Fe₃Pd [P4/mmm, No. 123] | r2SCAN | average partial charge on iron by Bader partitioning: 0.22 e | average partial charge on palladium by Bader partitioning: -0.65 e
Sc₄AsS₂ [Cmcm, No. 63] | r2SCAN | L* value: 71 | a* value: 1 | b* coordinate in CIELAB colour space: 7 | chroma C*: 7
SrCa2Zn2 [Cmmm] | r2SCAN | zz component of the Sr electric-field-gradient tensor in its principal axis system: -2.32 ×10²¹ V/m² | Sr-site field-gradient asymmetry parameter: 0.41 | absolute value of the nuclear quadrupole coupling constant of strontium: 17.1 MHz | max. NQR freq. (Sr): 2.81 MHz | zz component of the Ca electric-field-gradient tensor in its principal axis system: 1.38 ×10²¹ V/m² | Ca-site field-gradient asymmetry parameter: 0.08
BaSrF₄ [P4/mmm, No. 123] | r2SCAN | ΔE_hull: 17 meV atom⁻¹ | cohesive energy of the solid: 5.42 eV atom⁻¹ | calculated density: 4.64 g cm⁻³
ScFe₄B₄ [P2₁/m, No. 11] | r2SCAN | spontaneous magnetization: 0.48 T | spin polarisation P(EF): -33 %
La₆GeP₂Te₃ [C2/m, No. 12] | r2SCAN+rVV10 | bulk modulus B0: 66 GPa
AuAsO₃ [C2/m, No. 12] | r2SCAN | 2p-projected electron count per O site in the occupied bands: 4.8 | band center ε_2p − EF of occupied O states: -5.46 eV
ScCoIn [Cmcm, No. 63] | r2SCAN with spin–orbit coupling | magnetocrystalline anisotropy K: 0.23 MJ/m³ | magneto-crystalline anisotropy energy E_MCA: 0.076 meV per magnetic atom | magnetocrystalline anisotropy field μ₀H_A: 2.2 T | magnetic hardness parameter: 2.07 | theoretical (BH)_max: 13 kJ/m³ | magnetic polarization J (spin only): 0.26 T
Na₃LaTi₂Nb₂O₁₂ [C2, No. 5] | r2SCAN | electron effective mass: 0.76 m0
C₈H₄Cu₃IN₈ [C2/m, No. 12] | r2SCAN+rVV10 | ΔE_hull: 272 meV atom⁻¹ | cohesive energy of the solid: 5.00 eV atom⁻¹ | calculated density: 3.22 g cm⁻³ | spin-orbit-corrected formation energy per atom: 0.135 eV atom⁻¹
Zr9Mo4Pd [P63/mmc] | r2SCAN | 4d-projected electron count per Zr site in the occupied bands: 3.0 | band center ε_4d − EF of occupied Zr states: -1.53 eV | 4d-projected electron count per Mo site in the occupied bands: 5.3 | band center ε_4d − EF of occupied Mo states: -2.03 eV | 4d-projected electron count per Pd site in the occupied bands: 9.1 | band center ε_4d − EF of occupied Pd states: -4.36 eV
CaTa2O6 [Pnma] | r2SCAN | single-crystal elastic constant C44: 72.1 GPa | single-crystal elastic constant C55: 90.8 GPa | single-crystal elastic constant C66: 65.2 GPa
Hf₃Pd₂Zn [P4mm, No. 99] | r2SCAN | V/N: 18.0 Å³/atom
Sn₄Bi₃ [R-3m, No. 166] | r2SCAN+rVV10 | small-sphere absorption in water over the 400–700 nm range: 3.0 μm²/μm³ | small-sphere absorption in water over the 700–1350 nm range: 0.74 μm²/μm³
Cs2KAlP2 [Ibam] | r2SCAN+rVV10 | centroid of the occupied P 3p PDOS (E_VBM = 0): -1.39 eV
PbCu₂TeO₆ [P1, No. 1] | r2SCAN | electron DOS mass mde: 3.7 m0 | NC (300 K): 1.8e+20 cm⁻³ | gap to the next-higher conduction band in the same spin channel: 0.48 eV | effective mass (holes): 3.5 m0 | m*_DOS,h: 4.6 m0 | NV (300 K): 2.4e+20 cm⁻³